Computed values

AuCuSn$_2$ (P$\bar{3}$m1), uniaxially strained by -0.75% along [1$\bar{1}$00] / revPBE+D3(BJ) / computed band-gap energy: 0.00 eV